| Compound | Case | Method | Remark | Result |
|---|---|---|---|---|
| S vacancy in the near-interface region of amorphous Al2O3 on a single MoS2 layer | 1.5 Å into the monolayer MoS2 from interface 1, total charge 0, reaction: the S vacancy + H2 → 2 H on its cations | r²SCAN+rVV10 + harmonic transition-state theory | one path at one site in one model; a lower spin state wasn't relaxed; only H's modes are counted; no tunnelling; not checked against measurements | hydrogen/deuterium rate ratio of the forward reaction at 125 °C 1.5; hydrogen/deuterium rate ratio of the forward reaction at 400 °C 1.6; reverse H/D kinetic isotope effect at 125 °C 1.0; reverse H/D kinetic isotope effect at 400 °C 1.1 |
| regular Si–Si pair bond in the near-interface region of SiO2 on Si(001) | 0.2 Å into the amorphous SiO2 from interface 2, total charge 0, reaction: Si-Si + H2O → Si-OH + H-Si | r²SCAN + harmonic transition-state theory | one path at one site in one model; the bonds that change differ from those named; an end point may not be fully relaxed; only H's modes are counted; no tunnelling; not checked against measurements | hydrogen/deuterium rate ratio of the forward reaction at 125 °C 5.3; hydrogen/deuterium rate ratio of the forward reaction at 400 °C 2.8; reverse H/D kinetic isotope effect at 125 °C 2.7; reverse H/D kinetic isotope effect at 400 °C 1.9 |
| a Si dangling bond (backed by two Si and one O) near the interface of La-doped HfO2/SiO2 on Si(001) | 0.5 Å into the Si from interface 1, the upper (001) face of Si against SiO2, total charge 0, reaction: Si• + H2 → Si-H + H | r²SCAN + harmonic transition-state theory | one path at one site in one model; the released atom ends up bonded, not free; may include a change elsewhere in the stack; only H's modes are counted; no tunnelling; the same calculation in HSE06 missed its lab check | hydrogen/deuterium rate ratio of the forward reaction at 125 °C 4.7; hydrogen/deuterium rate ratio of the forward reaction at 400 °C 2.9 |
| trivalent Si center back-bonded to two Si atoms and one O atom near the Si(001)/HfO2 interface | 0.4 Å into the Si from interface 1, the upper (001) face of Si against HfO2, total charge 0, reaction: Si• + H2 → Si-H + H | r²SCAN + harmonic transition-state theory | one path at one site in one model; the released atom ends up bonded, not free; only H's modes are counted, with one too many at the saddle; no tunnelling; the same calculation in HSE06 missed its lab check | hydrogen/deuterium rate ratio of the forward reaction at 125 °C 2.9; hydrogen/deuterium rate ratio of the forward reaction at 400 °C 1.8 |
| near-interface trivalent carbon defect (C in place of a top-layer Si, bound to three C) in model 4 of the polar-face SiO2/4H-SiC stack | 0.9 Å into the 4H-SiC from interface 1, the Si face, (0001), of 4H-SiC against SiO2, total charge -1, reaction: C-H + H in a bond of the channel → bare C + H2 | r²SCAN + harmonic transition-state theory | one path at one site in one model; the bonds that change differ from those named; only H's modes are counted; no tunnelling; the same calculation in HSE06 missed its lab check | hydrogen/deuterium rate ratio of the forward reaction at 125 °C 5.0; hydrogen/deuterium rate ratio of the forward reaction at 400 °C 2.5; reverse H/D kinetic isotope effect at 125 °C 2.1; reverse H/D kinetic isotope effect at 400 °C 2.0 |
| Si dangling-bond centre with three Si neighbours near the interface of SiO2 and Si0.75Ge0.25(001) strained to Si | 0.8 Å into the Si0.75Ge0.25 from interface 2, total charge 0, reaction: Si• + HF → Si-F + H | r²SCAN + harmonic transition-state theory | one path at one site in one model; the released atom ends up bonded, not free; only H's modes are counted; no tunnelling; not checked against measurements | hydrogen/deuterium rate ratio of the forward reaction at 125 °C 4.9; hydrogen/deuterium rate ratio of the forward reaction at 400 °C 2.6 |
| O-vacancy defect near the interface of an amorphous HfO2 film on amorphous In3GaZn2O8 | 1.2 Å into the amorphous In3GaZn2O8 from interface 1, total charge +2, reaction: H in the O vacancy + H on a nearby anion → the vacancy + H2 | r²SCAN + harmonic transition-state theory | one path at one site in one model; the H2 is bound to the site; only H's modes are counted; no tunnelling; not checked against measurements | hydrogen/deuterium rate ratio of the forward reaction at 125 °C 2.0; hydrogen/deuterium rate ratio of the forward reaction at 400 °C 1.7 |
| dangling bond on an N atom bonded to two Si, near Si3N4/polar-GaN interfaces | 3.3 Å into the amorphous Si3N4 from interface 2, the N face, (000-1), of GaN against Si3N4, total charge 0, reaction: N• + H2 → N-H + H | r²SCAN + harmonic transition-state theory | one path at one site in one model; the released atom ends up bonded, not free; more than one step, with one saddle converged; only H's modes are counted; no tunnelling; not checked against measurements | hydrogen/deuterium rate ratio of the forward reaction at 125 °C 3.1; hydrogen/deuterium rate ratio of the forward reaction at 400 °C 2.3 |
| regular indium-oxygen bond near the interface of amorphous Al2O3 on amorphous InGaZn4O7 | 2.0 Å into the amorphous InGaZn4O7 from interface 2, total charge 0, reaction: among the atoms of In-O + HF, a step that breaks In-O, Zn-F, Zn-O, Zn-O, O-H and Al-O and forms In-F, Zn-O, Zn-O, Zn-F, O-Al, Al-O and O-H | r²SCAN + harmonic transition-state theory | one path at one site in one model; a more direct path may be much lower; only H's modes are counted; no tunnelling; not checked against measurements | hydrogen/deuterium rate ratio of the forward reaction at 125 °C 1.8; hydrogen/deuterium rate ratio of the forward reaction at 400 °C 1.5; reverse H/D kinetic isotope effect at 125 °C 2.1; reverse H/D kinetic isotope effect at 400 °C 1.7 |
| O vacancy near the Al2O3/cation-terminated In0.5Ga0.5As(001) interface | 0.1 Å into the In0.5Ga0.5As from interface 1, the upper cation-terminated (001) face of In0.5Ga0.5As against Al2O3, total charge 0, reaction: the O vacancy + H2 → 2 H on its cations | r²SCAN + harmonic transition-state theory | one path at one site in one model; an end point may not be fully relaxed; only H's modes are counted; no tunnelling; not checked against measurements | hydrogen/deuterium rate ratio of the forward reaction at 125 °C 3.0; hydrogen/deuterium rate ratio of the forward reaction at 400 °C 2.4 |
| SiO2 on biaxially strained Si0.5Ge0.5(001) (in-plane lattice constant of Si) | Si dangling bond (backed by two Si and one Ge, a model of the Pb1 centre) near the interface, 1.0 Å into the Si0.5Ge0.5 from interface 1, total charge +1, reaction: Si-H + H in a bond of the channel → bare Si + H2 | r²SCAN + harmonic transition-state theory | one path at one site in one model; the reactants have a lower arrangement; only H's modes are counted; no tunnelling; the same calculation in HSE06 missed its lab check | hydrogen/deuterium rate ratio of the forward reaction at 125 °C 2.0; hydrogen/deuterium rate ratio of the forward reaction at 400 °C 1.7 |
| O-vacancy defect near the interface of an amorphous HfO2 film on amorphous SiO2 | 2.0 Å into the amorphous HfO2 from interface 1, total charge +2, reaction: H in the O vacancy + H on a nearby anion → the vacancy + H2 | r²SCAN + harmonic transition-state theory | one path at one site in one model; may include a change elsewhere in the stack; only H's modes are counted; no tunnelling; not checked against measurements | hydrogen/deuterium rate ratio of the forward reaction at 125 °C 3.2; hydrogen/deuterium rate ratio of the forward reaction at 400 °C 2.2 |
| regular Si–Si pair bond in the near-interface region of Si4O5N2 on Si(001) | 0.1 Å into the amorphous Si4O5N2 from interface 2, total charge 0, reaction: Si-Si + HF → Si-F + H-Si | r²SCAN + harmonic transition-state theory | one path at one site in one model; the reactants have a lower arrangement; only H's modes are counted; no tunnelling; not checked against measurements | hydrogen/deuterium rate ratio of the forward reaction at 125 °C 3.8; hydrogen/deuterium rate ratio of the forward reaction at 400 °C 2.4 |
| an O vacancy near the interface of amorphous HfO2 on amorphous InGaZnO4 | 1.1 Å into the amorphous HfO2 from interface 1, total charge +2, reaction: H in the O vacancy + H on a nearby anion → the vacancy + H2 | r²SCAN + harmonic transition-state theory | one path at one site in one model; only H's modes are counted; no tunnelling; not checked against measurements | hydrogen/deuterium rate ratio of the forward reaction at 125 °C 2.1; hydrogen/deuterium rate ratio of the forward reaction at 400 °C 1.7 |
| O-vacancy defect near the interface of an amorphous Al2O3 film on amorphous InGa3Zn2O8 | 5.2 Å into the amorphous Al2O3 from interface 1, total charge +1, reaction: H in the O vacancy → the vacancy + H on a nearby anion | r²SCAN + harmonic transition-state theory | one path at one site in one model; only H's modes are counted, with one too many at the saddle; no tunnelling; not checked against measurements | hydrogen/deuterium rate ratio of the forward reaction at 125 °C 1.3; hydrogen/deuterium rate ratio of the forward reaction at 400 °C 1.1 |
| an N dangling bond (backed by two Si) near the interface of Si2N2O on Si(001) | 0.9 Å into the amorphous Si2N2O from interface 1, total charge 0, reaction: N• + H2 → N-H + H | r²SCAN + harmonic transition-state theory | one path at one site in one model; the released atom ends up bonded, not free; an end point may not be fully relaxed; more than one step, with one saddle converged; the path dips below its start; only H's modes are counted; no tunnelling; not checked against measurements | hydrogen/deuterium rate ratio of the forward reaction at 125 °C 3.0; hydrogen/deuterium rate ratio of the forward reaction at 400 °C 2.3 |
| an N dangling bond (backed by two Ga and one Al) near the interface of Al2O3 on Al0.25Ga0.75N(0001) | 1.1 Å into the Al0.25Ga0.75N from interface 2, the N face, (000-1), of Al0.25Ga0.75N against Al2O3, total charge +1, reaction: among the atoms of N-H + H on an anion, a step that breaks N-H and O-H and forms N-H and O-H | r²SCAN + harmonic transition-state theory | one path at one site in one model; a more direct path may be much lower; more than one step, with one saddle converged; only H's modes are counted; no tunnelling; not checked against measurements | hydrogen/deuterium rate ratio of the forward reaction at 125 °C 4.4; hydrogen/deuterium rate ratio of the forward reaction at 400 °C 2.6; reverse H/D kinetic isotope effect at 125 °C 4.4; reverse H/D kinetic isotope effect at 400 °C 2.6 |
| a Ga dangling bond (backed by two As and one O) near the interface of Al2O3 on Ga-terminated GaAs(001) | 0.5 Å into the GaAs from interface 2, the lower cation-terminated (001) face of GaAs against Al2O3, total charge 0, reaction: Ga-H → bare Ga + H in a nearby bond | r²SCAN + harmonic transition-state theory | one path at one site in one model; only H's modes are counted; no tunnelling; not checked against measurements | hydrogen/deuterium rate ratio of the forward reaction at 125 °C 1.6; hydrogen/deuterium rate ratio of the forward reaction at 400 °C 1.5; reverse H/D kinetic isotope effect at 125 °C 1.6; reverse H/D kinetic isotope effect at 400 °C 1.5 |
| Si dangling bond (back-bonded to two Ge and one Si) near the HfO2/SiO2/Si0.75Ge0.25(001) interface with Si0.75Ge0.25 strained to Si | 0.6 Å into the Si0.75Ge0.25 from interface 4, the lower (001) face of Si0.75Ge0.25 against SiO2, total charge 0, reaction: Si-H → bare Si + H on a nearby anion | r²SCAN + harmonic transition-state theory | one path at one site in one model; only H's modes are counted; no tunnelling; the same calculation in HSE06 missed its lab check | hydrogen/deuterium rate ratio of the forward reaction at 125 °C 0.7; hydrogen/deuterium rate ratio of the forward reaction at 400 °C 1.0 |
| O-vacancy defect near the interface of an amorphous La2O3 film on amorphous SiO2 | 1.8 Å into the amorphous La2O3 from interface 1, total charge +2, reaction: H in the O vacancy + H on a nearby anion → the vacancy + H2 | r²SCAN + harmonic transition-state theory | one path at one site in one model; only H's modes are counted; no tunnelling; not checked against measurements | hydrogen/deuterium rate ratio of the forward reaction at 125 °C 1.9; hydrogen/deuterium rate ratio of the forward reaction at 400 °C 1.7 |
| regular B-N bond near the interface of h-BN on monolayer WSe2 | 1.9 Å into the h-BN from interface 1, total charge 0, reaction: among the atoms of B-N + H2, a step that breaks H-H and forms B-H and N-H | r²SCAN+rVV10 + harmonic transition-state theory | one path at one site in one model; a more direct path may be much lower; may include a change elsewhere in the stack; only H's modes are counted; no tunnelling; not checked against measurements | hydrogen/deuterium rate ratio of the forward reaction at 125 °C 1.6; hydrogen/deuterium rate ratio of the forward reaction at 400 °C 1.8; reverse H/D kinetic isotope effect at 125 °C 3.9; reverse H/D kinetic isotope effect at 400 °C 2.4 |
| regular Ga-O bond near the interface of Al2O3 on GaN(0001) | 0.1 Å into the amorphous Al2O3 from interface 1, the Ga face, (0001), of GaN against Al2O3, total charge 0, reaction: Ga-O + H2 → Ga-H + H-O | r²SCAN + harmonic transition-state theory | one path at one site in one model; only H's modes are counted; no tunnelling; not checked against measurements | hydrogen/deuterium rate ratio of the forward reaction at 125 °C 2.3; hydrogen/deuterium rate ratio of the forward reaction at 400 °C 2.1; reverse H/D kinetic isotope effect at 125 °C 2.7; reverse H/D kinetic isotope effect at 400 °C 1.9 |
| an O vacancy near the interface of orthorhombic Hf0.5Zr0.5O2(100) on amorphous SiO2 | 0.3 Å into the orthorhombic Hf0.5Zr0.5O2 from interface 2, total charge +1, reaction: H in the O vacancy → the vacancy + H on a nearby anion | r²SCAN + harmonic transition-state theory | one path at one site in one model; only H's modes are counted; no tunnelling; not checked against measurements | hydrogen/deuterium rate ratio of the forward reaction at 125 °C 2.1; hydrogen/deuterium rate ratio of the forward reaction at 400 °C 1.7; reverse H/D kinetic isotope effect at 125 °C 4.2; reverse H/D kinetic isotope effect at 400 °C 2.5 |
| an N vacancy near the interface of Si3N4 on the polar faces of Al0.25Ga0.75N | 1.5 Å into the amorphous Si3N4 from interface 1, the metal face, (0001), of Al0.25Ga0.75N against Si3N4, total charge +2, reaction: H in the N vacancy → the vacancy + H on a nearby anion | r²SCAN + harmonic transition-state theory | one path at one site in one model; only H's modes are counted; no tunnelling; not checked against measurements | hydrogen/deuterium rate ratio of the forward reaction at 125 °C 2.4; hydrogen/deuterium rate ratio of the forward reaction at 400 °C 1.8; reverse H/D kinetic isotope effect at 125 °C 5.1; reverse H/D kinetic isotope effect at 400 °C 2.7 |
| O-vacancy defect near the interface of an amorphous HfO2 film on amorphous InGaZn4O7 | 2.9 Å into the amorphous InGaZn4O7 from interface 2, total charge +1, reaction: H in the O vacancy → the vacancy + H on a nearby anion | r²SCAN + harmonic transition-state theory | one path at one site in one model; an end point may not be fully relaxed; may include a change elsewhere in the stack; more than one step, with one saddle converged; only H's modes are counted; no tunnelling; not checked against measurements | hydrogen/deuterium rate ratio of the forward reaction at 125 °C 2.0; hydrogen/deuterium rate ratio of the forward reaction at 400 °C 1.6; reverse H/D kinetic isotope effect at 125 °C 4.3; reverse H/D kinetic isotope effect at 400 °C 2.5 |
| silicon dangling bond back-bonded to three silicon atoms near the interface of Al2O3 with Si(001) | 0.9 Å into the Si from interface 1, the upper (001) face of Si against Al2O3, total charge 0, reaction: Si-H + HF → Si-F + H2 | r²SCAN + harmonic transition-state theory | one path at one site in one model; the bonds that change differ from those named; only H's modes are counted; no tunnelling; not checked against measurements | hydrogen/deuterium rate ratio of the forward reaction at 125 °C 1.9; hydrogen/deuterium rate ratio of the forward reaction at 400 °C 1.6; reverse H/D kinetic isotope effect at 125 °C 2.0; reverse H/D kinetic isotope effect at 400 °C 1.9 |